When amorphous Al29Hf28Y22Zr21 oxide is calculated with DFT (r2SCAN) (remark: a learned potential made the glass), the ε(0) is 17.7.

We ran DFT (r2SCAN) on amorphous In₁₃Ge₂₆Te₆₁ (remark: a learned potential made the glass) and found that its ε(0) is 25.7.

When amorphous 37.2ZnO·34.6SnO₂·15.4In₂O₃·12.8Ga₂O₃ is calculated with DFT (r2SCAN) (remark: a learned potential made the glass), the ε(0) is 14.7.

We ran DFT (r2SCAN) on amorphous 65.8ZnO·14.6Ga₂O₃·12In₂O₃·7.6ZrO₂ (remark: a learned potential made the glass) and found that its ε(0) is 14.5.

When amorphous Hf57Al24Mg19 oxide is calculated with DFT (r2SCAN) (remark: a learned potential made the glass), the ε(0) is 14.4.

When amorphous 23.5In₂O₃·43.2SnO₂·33.3ZnO is calculated with DFT (r2SCAN) (remark: a learned potential made the glass), the ε(0) is 14.9.

When amorphous In60W20Ga11Al9 oxide is calculated with DFT (r2SCAN) (remark: a learned potential made the glass), the ε(0) is 14.7.

We ran DFT (r2SCAN) on amorphous Ge₃₇As₁₁Te₂₇Se₂₅ (remark: a learned potential made the glass) and found that its ε(0) is 20.1.

We ran DFT (r2SCAN) on amorphous Ge₁₅Si₁₂Sb₂₇Se₄₆ (remark: a learned potential made the glass) and found that its ε(0) is 14.6.

We ran DFT (r2SCAN) on amorphous 25Al₂O₃·47.5TiO₂·27.5HfO₂ (remark: a learned potential made the glass) and found that its ε(0) is 16.8.

When amorphous Si–Ca–B–Zr–O–N (32.8 at.% Si, 3.8 at.% Ca, 3.4 at.% B, 2.6 at.% Zr, 13.2 at.% O and 44.2 at.% N) is calculated with DFT (r2SCAN) (remark: a learned potential made the glass), the ε(0) is 8.96.

When amorphous Si₀.₆Ca₀.₃₂Y₀.₀₈O₀.₇₀₄N₀.₆₂₄ is calculated with DFT (r2SCAN) (remark: a learned potential made the glass), the ε(0) is 10.5.

We ran DFT (r2SCAN) on amorphous 50Al₂O₃·50B₂O₃ (remark: a learned potential made the glass) and found that its ε(0) is 6.18.

We ran DFT (r2SCAN) on amorphous 90.1HfO₂·9.9Al₂O₃ (remark: a learned potential made the glass) and found that its ε(0) is 17.5.

We ran DFT (r2SCAN) on amorphous 57.4In₂O₃·16.5Ga₂O₃·26.1SnO₂ (remark: a learned potential made the glass) and found that its ε(0) is 15.3.

When amorphous Hf40Y23Al21Zr16 oxynitride with 7% N is calculated with DFT (r2SCAN) (remark: a learned potential made the glass), the ε(0) is 19.2.

We ran DFT (r2SCAN) on amorphous Si₀.₈₉B₀.₀₆Ca₀.₀₅O₀.₄₅₉N₀.₉₇₄ (remark: a learned potential made the glass) and found that its ε(0) is 7.10.

We ran DFT (r2SCAN) on amorphous 78.8SiO₂·12.1B₂O₃·9.1P₂O₅ (remark: a learned potential made the glass) and found that its ε(0) is 3.88.

When amorphous Ti54Si46 oxide is calculated with DFT (r2SCAN) (remark: a learned potential made the glass), the ε(0) is 10.2.

When amorphous 63.8SnO₂·22.7In₂O₃·13.5ZnO is calculated with DFT (r2SCAN) (remark: a learned potential made the glass), the ε(0) is 13.9.

We ran DFT (r2SCAN) on amorphous Zr90Ba10 oxynitride with 40% N (remark: a learned potential made the glass) and found that its ε(0) is 26.7.

When amorphous Hf₀.₃₅Zr₀.₂₉Al₀.₂Si₀.₁₆O₀.₉₅N₀.₆₃₃ is calculated with DFT (r2SCAN) (remark: a learned potential made the glass), the ε(0) is 21.6.

When amorphous 51.5In₂O₃·48.5SnO₂ is calculated with DFT (r2SCAN) (remark: a learned potential made the glass), the ε(0) is 15.2.

We ran DFT (r2SCAN) on amorphous Ge₁₄Si₁₉Se₆₇ (remark: a learned potential made the glass) and found that its ε(0) is 7.25.